Calculated properties

formula; space group; system; theory; result
O2Ru; -; (100) thin film, thickness of about 9 Å, with substitution of the outermost O by Se; PBEsol; density of states within about 0.2 eV of the Fermi level 0.613 states/eV per atom
CaCdPb; P-62m; scandium on the calcium site (Sc_Ca), 16.7% Sc substitution; PBEsol; "lattice constant a 7.656 Å; lattice constant c 4.705 Å; mean distance from the doped site to its 15 nearest neighbours 3.555 Å; change in volume per atom -1.722 %"
NbSi4Ti3; Pmmm; -; PBEsol; "lattice constant a 3.553 Å; lattice constant b 4.320 Å; lattice constant c 7.570 Å"
AlNZr2; P6_3/mmc; neutral nitrogen vacancy (V_N), 32-atom simulation cell, with respect to the elemental phases; PET-OMat-S (machine-learned potential); formation energy 4.2 eV